When the band of the symmetric Si-H stretch of SiH2 bonded to Si (one mode per cell) at the reacting site after the step Si2H6(g) → Si2H5* + H* (at the two atoms of one dimer (bare Si and bare Ge)) on clean Si(001)-2×1 (2.4 nm² cell) is calculated with DFT-PBEsol (remark: not checked against measurements; the product may have lower forms), the integrated IR absorption intensity per cell, polarised along the surface normal is 0.2 km/mol.
When the band of the antisymmetric C-H stretch of CH2 bonded to C and Si (mixed with the antisymmetric C-H stretch of CH2 bonded to two C; one mode per cell) at the reacting site after the step O-H* + Si(nPr)(OMe)3 → O-Si(nPr)(OMe)2* + MeOH on amorphous SiO2 with 4.1 OH per nm² (1.5 nm² cell) is calculated with DFT-PBEsol (remark: not checked against measurements; one small patch, and a learned potential made the glass; the product may have lower forms; rough, from few k-points), the IR intensity per cell summed over both in-plane directions is 4.1 km/mol.